amorphous In-Ga-Zn oxide (In:Ga:Zn = 2:2:1), Ga atom (bonded to 5 O at 1.82 to 2.08 Å), defect-free, quenched sample 7 by r²SCAN with semicore states (remark: such values missed their lab check; a learned potential made the glass) → ⁷¹Ga C_Q -14.9 MHz
tetragonal Hf3Ge2 (hafnium germanide) [P4/mbm], DFT-r2SCAN optimised crystal structure by r²SCAN + SOC → average carrier speed at the Fermi level 3.80 ×10⁵ m/s
bare (100) face of TiN vs. amorphous SiO2 with 4.1 OH per nm², initial uptake of bis(cyclopentadienyl)ruthenium after the inhibitor acetylacetone (enol) (100 Pa; a full layer wherever it stays), 10 Pa precursor partial pressure by transition-state theory on optB88-vdW//r²SCAN+rVV10 (no better than guessing on published processes) (remark: r2SCAN+rVV10 missed its lab check on sticking probabilities; first steps on ideal surfaces, not a film's selectivity; one patch of a glass that a learned potential made; the slab has a lower form; this approach missed its lab check on selectivity; uptake on TiN(100) may be too low) → decades of uptake selectivity, TiN(100) over SiO2, at 150 °C -48.5, decades of uptake selectivity, TiN(100) over SiO2, at 250 °C -40.1, decades of uptake selectivity, TiN(100) over SiO2, at 350 °C -34.3
monoclinic (P21/c) HfO2 with Al on 3.12% of the cation sites and Nb on 3.12% of the cation sites, stress-free, one quasi-random Hf30AlNbO64 cell by LDA (remark: not checked against measurements) → shortest edge length of the pseudo-cubic unit cell 5.035 Å, pseudocubic lattice parameter bpc, with apc ≤ bpc ≤ cpc 5.118 Å, longest edge of the pseudocubic cell 5.213 Å
monoclinic InGaZnO4 (indium gallium zinc oxide) [P2/m], N replacing O adjacent to N replacing O (NO–NO), Ga and Zn ordered in rows, charge +3, spin 1/2, on the O site with 2 Ga and 2 Zn at a mean 1.99 Å and the O site with 1 Ga and 3 In at a mean 2.15 Å, about Cs symmetry, nucleus: O with 2 Ga at 1.83 to 1.89 Å and 2 Zn at 2.12 to 2.13 Å, 4.02 Å from the atom with the most spin by r²SCAN on HSE06 geometries → CQ(¹⁷O) -2.66 MHz, site spin magnetisation (Voronoi-cell integration) 0.017 electrons
the reaction SiN(CH3)2* + H* → HN(CH3)2* + Si* on Si-terminated IrSi(011) (axes b < a < c) by RPBE//rev-vdW-DF2 → Ea relative to separately adsorbed reactants 0.88 eV
gas-phase reaction Hf(CH3O)3Cp + cyclo[NHSiH2NHSiH2] → Hf(cyclo[NSiH2NHSiH2])(CH3O)2Cp + CH3OH, second reactant: a molecular model of a silazane ring of two Si; surface modeled: silicon nitride by PBE0-D3(BJ)//ωB97X-D3(BJ) (remark: not checked against measurements; the saddle lies below the separated products; a structure keeps a stray imaginary mode) → ΔH‡(298 K) relative to separated reactants on the singlet surface 30.3 kJ/mol
wurtzite Ga0.75Sc0.25N containing 25 at.% aluminum relative to total cations, fully relaxed, single Ga24Sc12Al12N48 SQS by r2SCAN → lattice parameter a 3.257 Å, unit-cell parameter c 5.142 Å
gas-phase abstraction Rh(C2H4)2(acac) + H → Rh(CH3C(O)CHC(CH2)O)(C2H4)2 + H2, acac: acetylacetonate by ωB97X-D3(BJ) → molar reaction entropy ΔrS at T = 298 K and p = 1 bar 18.3 J/(mol K), zero-point energy correction to the reaction enthalpy -8.4 kJ/mol
an adlayer of cod on Ir(211), 1.82 nm² cell, cod: 1,5-cyclooctadiene by optB88-vdW//rev-vdW-DF2 (remark: not checked against measurements; a forced packing, past saturation) → integral adsorption energy per adsorbate at 3.8 nm⁻² (negative if bound) -1.55 eV
non-crystalline In-Ga oxide of metal composition In:Ga = 1:5, O atom (bonded to 3 Ga at 1.88 to 1.95 Å) (the higher in coupling of 2 such), quenched, defect-free, sample ID 2 by LAK on r²SCAN geometries (remark: such values missed their lab check; a learned potential made the glass) → ¹⁷O quadrupole coupling C_Q (eQV_zz/h) 4.39 MHz
pair of neutral O and Ca atoms in vacuum, lowest-energy electronic solution found, vs. two non-interacting atoms by scalar-relativistic r²SCAN (remark: not checked against measurements) → interaction energy at a separation of 1.4 Å -1.285 eV, interaction energy at a separation of 1.5 Å -3.208 eV
F_O in amorphous In-Ga-Zn-O (In:Ga:Zn = 1:2:1), threefold O site in the pristine host, with Ga at 1.85 Å, Zn at 1.94 Å and In at 2.27 Å by HSE06 (relaxed in HSE06) (remark: a learned potential made the glass; not checked against measurements; one site in one model) → (+/-) CTL below the CBM -0.62 eV
wurtzite AlN with Gd on 16.7% of the cation sites, (0001) film at +1% biaxial strain, one quasi-random Al40Gd8N48 cell by r2SCAN (remark: the same calculation in r2SCAN+rVV10 missed its lab check) → k_t² 9.1 %
zinc-blende InP [F-43m], Fe on In's site, neutral, 5 unpaired electrons by HSE06 (partly with r²SCAN force constants) + T-matrix (remark: not checked against measurements; leaves out scattering by the defect's spin or reorientation) → phonon frequency at the scattering resonance 3.0 THz
clean AlN(10-10) slab, surface N atom (bonded to 3 Al, and to Ga of the adsorbate; 0.1 Å above the adsorbate-free surface's top heavy atom) beside intact adsorbed GaMe3, surface coverage 1.08 nm⁻² by r²SCAN ΔSCF on r²SCAN+rVV10 geometries (remark: its lab check passed, but had no case like this; partly dissociated, with a bond stretched by over 18%; at best metastable, as a reacted form is lower) → N 1s binding energy (referenced to the vacuum level of the adsorbate-free surface, calibrated to one measured line) 401.54 eV, N 1s core-level shift with respect to the substrate line 0.43 eV, N 1s BE shift from the substrate line (initial-state part only) 0.47 eV, final-state term of ΔEB(N 1s) relative to the substrate peak -0.04 eV
bare W(110), tetrakis(dimethylamido)hafnium adsorbed on a full inhibitor layer of 1-hexyne (bound by BuCCH → C6H9* + ½ H2; 5.4 per nm²), 1.48 nm² cell, gas at 10 Pa by transition-state theory on r²SCAN+rVV10 (remark: not checked against measurements; with estimated vibrations) → log10(θ) at adsorption-desorption equilibrium for the intact molecule, 250 °C, reactions ignored -9.7
Si(100)-(2×1), with one Cl on each dimer atom, etch step (*Si)2GeCl2 + HCl(g) → (*Si)GeCl3 + *SiH (HCl breaking the Ge-Si back bond; once the site has reacted with 1 Cl2; Ge in place of the reacting Si atom), 1.18 nm² cell by RPBE//r²SCAN+rVV10 (remark: not checked against measurements; includes the strain of a crowded layer) → adsorption energy E_ads prior to reaction, with negative values for exothermic adsorption -0.14 eV, reaction energy relative to the separated reactants 0.04 eV
gaseous YBr3, name: yttrium tribromide by binary-encounter-Bethe (BEB) theory on Hartree-Fock orbitals with an ωB97M-V threshold (remark: not checked against measurements; Hartree-Fock's electronic state may differ from DFT's) → electron-impact ionisation rate coefficient for Maxwellian electrons at kT = 2 eV 4.3e-16 m³/s, electron-impact ionisation rate coefficient for Maxwellian electrons at kT = 3 eV 3.9e-15 m³/s, electron-impact ionisation rate coefficient for Maxwellian electrons at kT = 5 eV 2.6e-14 m³/s, electron-impact ionisation rate coefficient for Maxwellian electrons at kT = 10 eV 1.3e-13 m³/s
Pt4 cluster on freestanding monolayer MoS2 with one in 16 top S atoms missing, best structure from the search, no reaction with the substrate by PBEsol (remark: the same calculation in r2SCAN+rVV10 missed its lab check; each separated part has a vacancy of its own) → cluster binding energy per atom vs. separated adatoms on the surface (positive = bound) -1.03 eV, energy cost of splitting off one atom as an isolated adatom -1.03 eV, fragmentation energy into adsorbed clusters of 2 and 2 atoms 0.55 eV
CHC* → CH* + C* on O/Mo(110) (O precoverage = 6.2 nm⁻²), slab area 1.12 × 10⁻¹⁴ cm² per cell by RPBE//rev-vdW-DF2 (remark: not checked against measurements; the layer rearranges into a higher form than its reference, and a lower one may exist) → ΔE of reaction with adsorbates at infinite separation -0.20 eV
gaseous As(SH)2, name: bis(sulfanyl)arsenic by ωB97M-V//ωB97X-D3(BJ) → As 4p character of the added electron's orbital in the geometry-optimised anion 90 %, H 1s character of the added electron's orbital in the geometry-optimised anion 5 %, r_rms (added-electron orbital, anion at its optimized geometry) 1.8 Å
gas-phase ion-pair formation e⁻ + MeNO2 → NO2⁻ + CH3⁺ + e⁻, parent molecule: nitromethane by CCSD(T)//ωB97X-D3(BJ) (remark: not checked against measurements) → 0 K thermochemical threshold energy 10.09 eV
β-Si3N4 [P63/m], antisite Si on the N sublattice adjacent to a N vacancy (SiN–VN), charge -1, spin 1/2, on the N site with 3 Si at a mean 1.74 Å and the N site with 3 Si at a mean 1.74 Å, about C1 symmetry, nucleus: Si with 3 N at 1.75 to 1.77 Å, with the most spin by r²SCAN on HSE06 geometries (remark: this charge is never the stable one; the isotropic part lacks core polarization) → ²⁹Si isotropic hf coupling (Axx + Ayy + Azz)/3 -751 MHz, silicon-29 dipolar hyperfine coupling constant (A∥ − A_iso)/2 -40.9 MHz